Simulation summary

pristine Ru(0001), N atom (bonded to 2 H and C, and to Ru of the surface) of intact adsorbed MeNH2, coverage 0.99 per nm² by r²SCAN on r²SCAN+rVV10 geometries -> Bader atomic charge q(N) in the electronic ground state -1.16 e, net Bader charge of the core-ionized nitrogen atom, core-hole charge included -1.28 e, gain in QTAIM electron population of the adsorbate due to the core hole (exaggerates the charge transfer) 0.48
β-Si$_{3}$N$_{4}$ (0001) with surface densities of 6.0 nm⁻² for NH$_{2}$ and 6.0 nm⁻² for NH, N atom (in C10H24N3W; bonded to C and W; one of 2 alike) of the adsorbed product of the step N-H* + W(NtBu)2(NMe2)2 → N-W(NtBu)2(NMe2)* + HNMe2, coverage 0.67 per nm² by r²SCAN on r²SCAN+rVV10 geometries (remark: the product may have lower forms) -> Bader atomic charge q(N) in the electronic ground state -1.22 e, net Bader charge of the core-ionized nitrogen atom, core-hole charge included -1.13 e, gain in QTAIM electron population of the adsorbate due to the core hole (exaggerates the charge transfer) 0.20, full span of initial-state N 1s XPS shifts within the set of like atoms (highest − lowest) 0.11 eV